DFT results

LAK on r²SCAN+rVV10 geometries gives substitutionally doped 2H-WS2 (P63/mmc, F on S, site fraction 6.25%, N_F = 2.3×10²¹ cm⁻³) (bulk layered, fixed cell of the undoped crystal (r2SCAN+rVV10), periodic neutral dopants, mirror-only m site, SOC excluded) (remark: not checked against measurements; another form is close in energy, and other methods may prefer it) a CBM weight on F of 2.0 % and a CBM exchange splitting ΔEex (minority − majority) of -0.024 eV.

LAK on r²SCAN+rVV10 geometries predicts that 2H-MoSe2 (P63/mmc) with a substitutional F_Se density of 6.7×10²⁰ cm⁻³ (2.08% of the Se sublattice) (bulk layered, fixed cell of the undoped crystal (r2SCAN+rVV10), periodic neutral dopants, mirror-only m site, SOC excluded) (remark: not checked against measurements; another form is close in energy, and other methods may prefer it) has a CBM weight on F of 0.7 % and a CBM exchange splitting ΔEex (minority − majority) of 0.006 eV.